| Compound | Symmetry | Case | Theory | Remark | Result |
|---|---|---|---|---|---|
| NiRuCu₃ | Imm2, no. 44 | - | SCAN+rVV10 | - | electronic density of states near the Fermi level (within about 0.2 eV) 0.869 states/eV per atom |
| Hf₃Ti₃CoSeS | P6̄, no. 174 | - | DFT-r2SCAN | - | electronic density of states near the Fermi level (within about 0.2 eV) 0.546 states/eV per atom |
| Ag₂Te₂S | C2/m, no. 12 | uniaxially strained by +3% along [010] | DFT-r2SCAN | - | electronic density of states near the Fermi level (within about 0.2 eV) 0.450 states/eV per atom; strain energy 1.914 meV per atom; uniaxial stress (tension positive) 0.771 GPa |
| Y₂InGa₂P₅ | I4mm, no. 107 | - | DFT-r2SCAN | - | electronic density of states near the Fermi level (within about 0.2 eV) 0.309 states/eV per atom |
| CoSbTe | Pmn2₁, no. 31 | - | DFT-PBEsol | - | electronic density of states near the Fermi level (within about 0.2 eV) 0.365 states/eV per atom |
| Ni5CuGa4 | P4/mmm | -2.4% biaxial strain in the (001) plane, other dimensions held | DFT-r2SCAN | - | electronic density of states near the Fermi level (within about 0.2 eV) 0.429 states/eV per atom; mean biaxial stress (tension positive) -9.892 GPa |
| Mo₂Mn | I4/mmm, no. 139 | - | DFT-PBEsol | not the ground state | electronic density of states near the Fermi level (within about 0.2 eV) 1.204 states/eV per atom; ⟨v_F⟩ 3.747 10⁵ m/s; near-E_F spin polarization 38.33 %; largest local spin magnetic moment μ_spin 1.129 μB |
| Ba₃Cu₂P₄ | C2/m, no. 12 | fixed Ba₃Ag₂P₄ cell | DFT-HSE06 | - | electronic density of states near the Fermi level (within about 0.2 eV) 0.144 states/eV per atom |
| V₂CrSi₆ | C222, no. 21 | biaxially strained by +1% in the (100) plane | DFT-r2SCAN | - | electronic density of states near the Fermi level (within about 0.2 eV) 0.560 states/eV per atom; strain energy 3.643 meV per atom; mean biaxial stress (tension positive) 4.741 GPa |
| NiCoSn₈ | C222, no. 21 | - | DFT-r2SCAN | - | electronic density of states near the Fermi level (within about 0.2 eV) 0.397 states/eV per atom |
| In₄BaAs₂ | R3̄m, no. 166 | - | WC | - | electronic density of states near the Fermi level (within about 0.2 eV) 0.469 states/eV per atom |
| CeAgAuGa₂ | P4/nmm, no. 129 | - | DFT-r2SCAN | - | electronic density of states near the Fermi level (within about 0.2 eV) 0.635 states/eV per atom; near-E_F spin polarization 19.39 %; largest local spin magnetic moment μ_spin 0.987 μB |